Computed values

Si-rich hydrogenated amorphous silicon nitride (a-SiN:H, 13 at.% H, Si₅₂N₅₆H₁₆ supercell), reaction Si-Si + H2 → Si-H + H-Si of one molecule with one Si-Si bond, bond length 2.37 Å (site chosen for a low product energy), attacked Si bonded to 3 N and 1 Si, leaving Si bonded to 3 N and 1 Si, angles to the bond 98°, 98° and 117° by r2SCAN on r2SCAN+rVV10 geometries (remark: barely checked against measurements; the glass is a bond-switching model; probably about 0.2 eV too low, to judge by coupled cluster on molecules; the highest of 2 saddles) -> transition-state energy (relative to the free gas and the empty glass) 3.20 eV, activation barrier (from the molecule's lowest state beside the bond) 3.15 eV
glassy La₂O₃, reaction La-O + H2O → La-OH + H-O of one molecule with one La-O bond, lowest of all such bonds tested by PBE0-D3(BJ) on r2SCAN+rVV10 geometries (remark: barely checked against measurements; a learned potential made the glass; probably about 0.2 eV too low, to judge by coupled cluster on molecules; the search is unsure in glasses with a metal; the molecule may have easier ways to react; the attacked bond doesn't fully break) -> transition-state energy (relative to the free gas and the empty glass) -1.41 eV
glassy MgSiO₃, reaction Mg-O + H2 → Mg-H + H-O of one molecule with one Mg-O bond, single representative site, r(Mg–O) = 1.99 Å, 5 O on the attacked Mg, 1 Si + 2 Mg on the leaving O, angles to the bond 121°/145° by PBE0-D3(BJ) on r2SCAN+rVV10 geometries (remark: barely checked against measurements; a learned potential made the glass; other bonds change too; probably about 0.2 eV too low, to judge by coupled cluster on molecules; the search is unsure in glasses with a metal; the attacked bond doesn't fully break; a higher saddle may lie on the way) -> transition-state energy (relative to the free gas and the empty glass) 1.85 eV, activation barrier (from the molecule's lowest state beside the bond) 1.69 eV
hydrogenated amorphous silicon carbide (a-SiC:H, 42 at.% H, Si₄₀C₄₄H₆₀ cell), reaction Si-CH3 + H2S → Si-SH + CH4 of one molecule with one Si-CH3 bond, 1.87 Å Si–C bond, the one site taken for a low TS, attacked Si neighbours 1 H and 3 C, leaving C neighbours 3 H and 1 Si, 107°, 112° and 114° to the bond by r2SCAN+rVV10 (remark: barely checked against measurements; the glass is a bond-switching model; probably about 0.2 eV too low, to judge by coupled cluster on molecules) -> transition-state energy (relative to the free gas and the empty glass) 1.86 eV, activation barrier (from the molecule's lowest state beside the bond) 1.92 eV
organosilicate glass (SiCOH) with one methyl group to each Si (modelled as Si22C22O33H66), reaction Si-O + H2S → Si-SH + H-O of one molecule with one Si-O bond, at one 1.61 Å bond picked as typical, with the attacked Si bonded to 3 O and 1 C, and the leaving O to 2 Si at an angle of 149° to the bond by r2SCAN on r2SCAN+rVV10 geometries (remark: barely checked against measurements; the glass is a bond-switching model; probably about 0.2 eV too low, to judge by coupled cluster on molecules; a higher saddle may lie on the way) -> transition-state energy (relative to the free gas and the empty glass) 2.11 eV, activation barrier (from the molecule's lowest state beside the bond) 2.29 eV
glassy GeSe, reaction Ge-Se + HCl → Ge-Cl + H-Se of one molecule with one Ge-Se bond, one representative site, d(Ge–Se) = 2.4 Å, ∠Ge–Se–Ge = 98°, attacked Ge bound to 4 Se, leaving Se to 2 Ge by rev-vdW-DF2 on r2SCAN+rVV10 geometries (remark: barely checked against measurements; a learned potential made the glass; probably about 0.2 eV too low, to judge by coupled cluster on molecules; the highest of 2 saddles; a higher saddle may lie on the way) -> transition-state energy (relative to the free gas and the empty glass) 0.79 eV, activation barrier (from the molecule's lowest state beside the bond) 0.59 eV
glassy GeSe₂, reaction Ge-Se + H2O → Ge-OH + H-Se of one molecule with one Ge-Se bond, one representative site, d(Ge–Se) = 2.36 Å, ∠Ge–Se–Ge = 95°, attacked Ge bound to 4 Se, leaving Se to 2 Ge by r2SCAN on r2SCAN+rVV10 geometries (remark: barely checked against measurements; a learned potential made the glass; probably about 0.2 eV too low, to judge by coupled cluster on molecules; a higher saddle may lie on the way) -> transition-state energy (relative to the free gas and the empty glass) 0.96 eV, activation barrier (from the molecule's lowest state beside the bond) 1.24 eV
hydrogen-free a-SiOC containing 9 at.% carbon (Si₄₂C₁₀O₆₄ cell), reaction Si-O + H2S → Si-SH + H-O of one molecule with one Si-O bond, one representative site, d(Si–O) = 1.63 Å, ∠Si–O–Si = 134°, attacked Si bound to 4 O, leaving O to 2 Si by r2SCAN on r2SCAN+rVV10 geometries (remark: barely checked against measurements; the glass is a bond-switching model; probably about 0.2 eV too low, to judge by coupled cluster on molecules) -> transition-state energy (relative to the free gas and the empty glass) 2.81 eV, activation barrier (from the molecule's lowest state beside the bond) 2.98 eV
phosphosilicate glass with one P to eight Si (modelled as Si32P4O74), reaction Si-O + H2S → Si-SH + H-O of one molecule with one Si-O bond, at one 1.63 Å bond picked for a low product, with the attacked Si bonded to 4 O, and the leaving O to 2 Si at an angle of 137° to the bond by rev-vdW-DF2 on r2SCAN+rVV10 geometries (remark: barely checked against measurements; the glass is a bond-switching model; probably about 0.2 eV too low, to judge by coupled cluster on molecules) -> transition-state energy (relative to the free gas and the empty glass) 2.61 eV, activation barrier (from the molecule's lowest state beside the bond) 3.03 eV
glassy InGaZnO₄, reaction In-O + NH3 → In-NH2 + H-O of one molecule with one In-O bond, site: one bond selected for low TS energy, length: 2.09 Å, attacked In neighbours: 5 O, leaving O neighbours: 1 Zn + 2 In, angles to the bond at O: 93°, 132° by rev-vdW-DF2 on r2SCAN+rVV10 geometries (remark: barely checked against measurements; a learned potential made the glass; other bonds change too; probably about 0.2 eV too low, to judge by coupled cluster on molecules; the search is unsure in glasses with a metal; includes a lasting rearrangement of the glass; a higher saddle may lie on the way) -> transition-state energy (relative to the free gas and the empty glass) 0.99 eV
amorphous As2Se3, reaction Se-Se + H2 → Se-H + H-Se of one molecule with one Se-Se bond, lowest found in a search over such bonds by PBE0-D3(BJ) on r2SCAN+rVV10 geometries (remark: barely checked against measurements; a learned potential made the glass; probably about 0.2 eV too low, to judge by coupled cluster on molecules) -> transition-state energy (relative to the free gas and the empty glass) 1.31 eV
amorphous Hf2Si2O5N2, reaction Si-O + NH3 → Si-NH2 + H-O of one molecule with one Si-O bond, at one 1.61 Å bond picked for a low product, with the attacked Si bonded to 3 O and 1 N, and the leaving O to 1 Si and 1 Hf at an angle of 97° to the bond by rev-vdW-DF2 on r2SCAN+rVV10 geometries (remark: barely checked against measurements; a learned potential made the glass; probably about 0.2 eV too low, to judge by coupled cluster on molecules; the search is unsure in glasses with a metal; the highest of 2 saddles) -> transition-state energy (relative to the free gas and the empty glass) 1.07 eV
glassy Zn₂SiO₄, reaction Si-O + NH3 → Si-NH2 + H-O of one molecule with one Si-O bond, breaking one 1.65 Å bond picked to give a low-energy product, where the target Si has 4 bonds to O and the outgoing O has 1 to Si and 2 to Zn, the breaking one meeting the others at 119° and 123° by PBE0-D3(BJ) on r2SCAN+rVV10 geometries (remark: barely checked against measurements; a learned potential made the glass; other bonds change too; probably about 0.2 eV too low, to judge by coupled cluster on molecules; the search is unsure in glasses with a metal) -> transition-state energy (relative to the free gas and the empty glass) 1.70 eV
otherwise H-covered 3C-SiC(001)-2×1, reaction SiH2(g) + CH3* → CH2(SiH3)* (insertion in a surface bond) at a surface Si atom, a neighbouring Si bears H, 1.52 nm² cell by ωB97M-V//r2SCAN+rVV10 (remark: not checked against measurements; a structure isn't fully relaxed) -> transition-state energy (relative to the separated reactants) 0.58 eV
bixbyite-structure Y₂O₃(111) surface hydroxylated with 3.1 bridge-bonded OH per nm², reaction O-H* + Y(EtCp)3 → O-Y(EtCp)2* + EtCpH (first ligand exchange), 1.94 nm² supercell by rev-vdW-DF2//r2SCAN+rVV10 (remark: r2SCAN+rVV10 missed its lab check on barriers) -> transition-state energy (relative to the separated reactants) -0.65 eV, reverse barrier (from the adsorbed products) 0.59 eV
α-cristobalite SiO2(101) with 4.9 single silanols per nm², reaction La-O-H* + Zr(NMe2)4 → La-O-Zr(NMe2)3* + HNMe2 (next cycle's ligand exchange; following O-H* + LaCp3 → O-La(C5H5)2* + CpH and then O-La(C5H5)2* + H2O → O-La(C5H5)(OH)* + CpH and then O-La(C5H5)(OH)* + H2O → O-La(OH)2* + CpH; the grafted La is bonded to two O and two OH of the surface), 1.63 nm² cell by rev-vdW-DF2//r2SCAN+rVV10 (remark: r2SCAN+rVV10 missed its lab check on barriers; a barrierless path may exist; a lower path may exist; the starting surface has a lower form) -> transition-state energy (relative to the separated reactants) -1.59 eV, reverse barrier (from the adsorbed products) 1.18 eV, overall barrier (largest rise from any state to a later one, desorption included) 1.03 eV
amorphous C₉₆H₅₄ (a-C:H, [H] = 36 at.%), reaction C=C + NH3 → C(NH2)-CH of one molecule with one C=C bond, at one 1.36 Å bond picked for a low transition state, with the attacked C bonded to 3 C, and the double bond's other C to 3 C at angles of 117° and 124° to the bond by r2SCAN+rVV10 (remark: barely checked against measurements; the glass is a bond-switching model; probably about 0.2 eV too low, to judge by coupled cluster on molecules) -> transition-state energy (relative to the free gas and the empty glass) 1.68 eV, activation barrier (from the molecule's lowest state beside the bond) 1.11 eV
hydrogenated amorphous silicon carbonitride (SiCN:H) with 21% H (modelled as Si46N32C26H28), reaction Si-N + H2 → Si-H + H-N of one molecule with one Si-N bond, at one 1.84 Å bond picked for a low product, with the attacked Si bonded to 1 N and 3 C, and the leaving N to 3 Si at angles of 84° and 132° to the bond by rev-vdW-DF2 on r2SCAN+rVV10 geometries (remark: barely checked against measurements; the glass is a bond-switching model; this glass's gap and easiest reactions may be those of defects; probably about 0.2 eV too low, to judge by coupled cluster on molecules) -> transition-state energy (relative to the free gas and the empty glass) 1.31 eV, activation barrier (from the molecule's lowest state beside the bond) 1.39 eV
Si₀.₅Ge₀.₅(100)-(2×1), with one Cl on each dimer atom, etch step (*Si)GeCl3 + Cl(g) → *Si• + GeCl4(g) (Cl• breaking the last Ge-Si back bond, from the Ge side; once the site has reacted with 2 Cl2), bonded neighbors of one Ge in the initial state: Cl (2.17 Å), Cl (2.17 Å), Cl (2.17 Å), Si (2.52 Å), lateral cell area 1.22 nm² by r2SCAN+rVV10 (remark: this method missed its lab check on barriers; includes the strain of a crowded layer; one random arrangement of the alloy; semilocal DFT tends to lower or remove radicals' barriers; without the halogen atom's spin-orbit coupling) -> transition-state energy (relative to the separated reactants) 0.02 eV
GaN (0001) slab carrying 0.75 F per top Ga, ligand transfer F* + Hhfac → hfac* + HF, which hands hfac to a top Ga atom (originally bonded to 3 N and 3 F), 1.40 nm² supercell by r2SCAN+rVV10 (remark: this method missed its lab check on barriers; a higher saddle may lie on the way; the polar slab has an unscreened field) -> transition-state energy (relative to the separated reactants) -1.65 eV
hydrogenated amorphous Si network (H₁₂Si₁₀₈) in which 10% of the atoms are H, reaction Si-Si + H2S → Si-SH + H-Si of one molecule with one Si-Si bond, at one typical 2.29 Å bond, attacked Si bonded to 1 H and 3 Si, leaving Si bonded to 4 Si at 103°, 113° and 123° to the bond by r2SCAN on r2SCAN+rVV10 geometries (remark: barely checked against measurements; a learned potential made the glass; some cells of the glass have a lower form; probably about 0.2 eV too low, to judge by coupled cluster on molecules; the attacked bond doesn't fully break) -> transition-state energy (relative to the free gas and the empty glass) 2.09 eV
carbon-doped oxide (SiCOH) with one CH3 for every three Si (amorphous Si₃₀C₁₀O₅₅H₃₀ model), reaction Si-CH3 + H2S → Si-SH + CH4 of one molecule with one Si-CH3 bond, on average for 3 bonds taken as representative by r2SCAN on r2SCAN+rVV10 geometries (remark: barely checked against measurements; the glass is a bond-switching model; probably about 0.2 eV too low, to judge by coupled cluster on molecules; at some sites the saddle has a second imaginary mode) -> transition-state energy (relative to the free gas and the empty glass) 2.62 eV, activation barrier (from the molecule's lowest state beside the bond) 2.78 eV
glassy Si₄O₅N₂, reaction Si-N + H2 → Si-H + H-N of one molecule with one Si-N bond, on average for 3 bonds taken as representative by r2SCAN+rVV10 (remark: barely checked against measurements; a learned potential made the glass; probably about 0.2 eV too low, to judge by coupled cluster on molecules; at some sites the attacked bond doesn't fully break; at some sites a higher saddle may lie on the way) -> transition-state energy (relative to the free gas and the empty glass) 2.64 eV, activation barrier (from the molecule's lowest state beside the bond) 2.70 eV
borosilicate glass with an atomic ratio B:Si = 4:15 (modeled as Si₃₀B₈O₇₂), reaction Si-O + H2 → Si-H + H-O of one molecule with one Si-O bond, one representative site, d(Si–O) = 1.63 Å, ∠Si–O–Si = 126°, attacked Si bound to 4 O, leaving O to 2 Si by r2SCAN on r2SCAN+rVV10 geometries (remark: barely checked against measurements; the glass is a bond-switching model; probably about 0.2 eV too low, to judge by coupled cluster on molecules) -> transition-state energy (relative to the free gas and the empty glass) 2.72 eV, activation barrier (from the molecule's lowest state beside the bond) 2.69 eV
glassy ZrSiO₄, reaction Si-O + H2 → Si-H + H-O of one molecule with one Si-O bond, at one 1.59 Å bond of the attacked SiO4 unit, selected for low transition-state energy, the leaving O bridging 1 Si and 1 Zr at an angle of 126° by PBE0-D3(BJ) on r2SCAN+rVV10 geometries (remark: barely checked against measurements; a learned potential made the glass; other bonds change too; probably about 0.2 eV too low, to judge by coupled cluster on molecules; the search is unsure in glasses with a metal; the highest of 2 saddles; the attacked bond doesn't fully break) -> transition-state energy (relative to the free gas and the empty glass) 1.44 eV, activation barrier (from the molecule's lowest state beside the bond) 1.47 eV
amorphous CaMgSi2O6, reaction Si-O + NH3 → Si-NH2 + H-O of one molecule with one Si-O bond, at one 1.65 Å bond picked for a low product, with the attacked Si bonded to 4 O, and the leaving O to 1 Si and 2 Mg at angles of 113° and 125° to the bond by r2SCAN+rVV10 (remark: barely checked against measurements; a learned potential made the glass; probably about 0.2 eV too low, to judge by coupled cluster on molecules; the search is unsure in glasses with a metal) -> transition-state energy (relative to the free gas and the empty glass) 2.10 eV
porous organosilicate glass (SiCOH) with a CH3:Si ratio of 2:3 (Si₂₇C₁₈O₄₅H₅₄ model), reaction Si-O + CH3OH → Si-OCH3 + H-O of one molecule with one Si-O bond, single site chosen for low product energy, bond length: 1.63 Å, attacked Si coordination: 3 O + 1 C, leaving O coordination: 2 Si, bond angle at that O: 138° by r2SCAN on r2SCAN+rVV10 geometries (remark: barely checked against measurements; the glass is a bond-switching model; probably about 0.2 eV too low, to judge by coupled cluster on molecules; the highest of 2 saddles; a higher saddle may lie on the way) -> transition-state energy (relative to the free gas and the empty glass) 1.33 eV, activation barrier (from the molecule's lowest state beside the bond) 1.56 eV
amorphous SiOCN with 11 at.% H (Si₄₀O₄₀N₁₈C₁₀H₁₄ model), reaction Si-C + CH3OH → Si-OCH3 + H-C of one molecule with one Si-C bond, at a 1.98 Å bond chosen for low transition-state and product energies, attacked Si: 2 O + 1 N + 1 C, leaving C: 2 H + 2 Si at 97°, 109° and 140° to the bond by r2SCAN+rVV10 (remark: barely checked against measurements; the glass is a bond-switching model; probably about 0.2 eV too low, to judge by coupled cluster on molecules) -> transition-state energy (relative to the free gas and the empty glass) 0.37 eV, activation barrier (from the molecule's lowest state beside the bond) 0.11 eV
amorphous SiOₓ with x = 1.75 (modelled as Si40O70), reaction Si-O + H2 → Si-H + H-O of one molecule with one Si-O bond, at one 1.65 Å bond picked for a low transition state, with the attacked Si bonded to 2 O and 2 Si, and the leaving O to 2 Si at an angle of 146° to the bond by rev-vdW-DF2 on r2SCAN+rVV10 geometries (remark: barely checked against measurements; the glass is a bond-switching model; probably about 0.2 eV too low, to judge by coupled cluster on molecules) -> transition-state energy (relative to the free gas and the empty glass) 1.84 eV, activation barrier (from the molecule's lowest state beside the bond) 1.94 eV
a-SiO₂ (1 OH per 6 Si, Si₃₆O₇₅H₆ supercell), reaction Si-OH + HBr → Si-Br + H2O of one molecule with one Si-OH bond, scissile bond 1.62 Å, one site picked for a low-lying TS, Si reaction center bound to 4 O, departing O bound to 1 H and 1 Si at 124° from the scissile bond by r2SCAN on r2SCAN+rVV10 geometries (remark: barely checked against measurements; the glass is a bond-switching model; probably about 0.2 eV too low, to judge by coupled cluster on molecules) -> transition-state energy (relative to the free gas and the empty glass) 0.99 eV, activation barrier (from the molecule's lowest state beside the bond) 0.76 eV
bare rutile TiO2(110), ligand transfer O* + MoF6 → O-MoF5* + F*, which hands F to a top Ti atom (originally bonded to 5 O), 1.15 nm² cell by HSE06-D3(BJ)//r2SCAN+rVV10 (remark: not checked against measurements; a barrierless path may exist; sensitive to the slab's thickness) -> transition-state energy (relative to the separated reactants) -0.43 eV, reverse barrier 1.52 eV
fully H-terminated diamond(111) (1 ML, one H per top-layer C), etch step (*C)3CH + NF2(g) → (*C)3C• + NHF2(g) (NF2• taking H), cell area 0.88 nm² by HSE06-D3(BJ)//r2SCAN+rVV10 with a CCSD(T) cluster correction (remark: this method missed its lab check on barriers; semilocal DFT tends to lower or remove radicals' barriers) -> transition-state energy (relative to the separated reactants) 1.09 eV, reverse barrier (from the adsorbed products) 0.25 eV